Computed values

Calculations on the gas-phase ligand exchange Rh(C2H4)2(acac) + Si2H6 → RhH(C2H4)2 + CH3C(O)CHC(CH3)OSiH2SiH3 (acac: acetylacetonate) with PW6B95-D3(BJ)//ωB97X-D3(BJ) (remark: not checked against measurements; the saddle lies below the separated products) yield a H(TS) − H(separated reactants) at 298 K on the singlet (S = 0) surface of 76.9 kJ/mol.
With CCSD(T)//ωB97X-D3(BJ), we obtain for the ligand redistribution SiBr<sub>4</sub>(g) + SiH<sub>2</sub>Cl<sub>2</sub>(g) → SiHBr<sub>3</sub>(g) + SiHBrCl<sub>2</sub>(g) (remark: not checked against measurements; its basis overbinds saddles with such heavy atoms, so the barrier is probably too low) a H(TS) − H(separated reactants) at 298 K on the singlet (S = 0) surface of 184.3 kJ/mol.
Calculations on the gas-phase abstraction reaction of SiCl(CH<sub>3</sub>)<sub>3</sub> with CH<sub>3</sub> to give Si(CH<sub>3</sub>)<sub>3</sub> and CH<sub>3</sub>Cl with PW6B95-D3(BJ)//ωB97X-D3(BJ) (remark: the same calculation in ωB97M-V missed its lab check on activation energies) yield an enthalpy of activation at 298 K (doublet pathway, from separated reactants) of 147.1 kJ/mol.
Calculations on the oxidative addition reaction Rh(Me-amd)(CO)<sub>2</sub>(g) + GeH<sub>4</sub>(g) → RhH(Me-amd)(GeH<sub>3</sub>)(CO)<sub>2</sub>(g) (Me-amd: N,N'-dimethylacetamidinate) with ωB97M-V//ωB97X-D3(BJ) (remark: this method missed its lab check on activation energies) yield a H(TS) − H(separated reactants) at 298 K on the singlet (S = 0) surface of 39.3 kJ/mol.
Calculations on the gas-phase oxidative addition Ir(Me-amd)(CO) + H2O → IrH(Me-amd)(OH)(CO) (Me-amd: N,N'-dimethylacetamidinate) with PBE0-D3(BJ)//ωB97X-D3(BJ) (remark: the same calculation in ωB97M-V missed its lab check on activation energies) yield a H(TS) − H(separated reactants) at 298 K on the singlet (S = 0) surface of -43.5 kJ/mol.
With PBE0-D3(BJ)//ωB97X-D3(BJ), we obtain for the addition W((CH<sub>3</sub>)<sub>3</sub>CN)2(N(CH<sub>3</sub>)<sub>2</sub>)2(g) + N<sub>2</sub>H<sub>4</sub>(g) → W((CH<sub>3</sub>)<sub>3</sub>CNH)((CH<sub>3</sub>)<sub>3</sub>CN)(N(CH<sub>3</sub>)<sub>2</sub>)2(NH<sub>2</sub>NH)(g) (remark: not checked against measurements) a H(TS) − H(separated reactants) at 298 K on the singlet (S = 0) surface of 71.1 kJ/mol.
With CCSD(T)//ωB97X-D3(BJ), we obtain for the protonolysis reaction TiBr<sub>4</sub>(g) + PH<sub>3</sub>(g) → Ti(PH<sub>2</sub>)Br<sub>3</sub>(g) + HBr(g) (remark: the same calculation in ωB97M-V missed its lab check on activation energies; its basis overbinds saddles with such heavy atoms, so the barrier is probably too low) a H(TS) − H(separated reactants) at 298 K on the singlet (S = 0) surface of 152.4 kJ/mol.
Calculations on the bimolecular oxidative-addition reaction between Ru(CH<sub>2</sub>CHCH<sub>2</sub>)<sub>2</sub>(g) and H<sub>2</sub>O(g) producing RuH(CH<sub>2</sub>CHCH<sub>2</sub>)<sub>2</sub>(OH)(g) with ωB97M-V//ωB97X-D3(BJ) (remark: this method missed its lab check on activation energies) yield a H(TS) − H(separated reactants) at 298 K on the singlet (S = 0) surface of 36.2 kJ/mol.